At the hybrid DFT (HSE06) level, PbZnS2O8 (P-3) shows a me* of 0.82 m_0.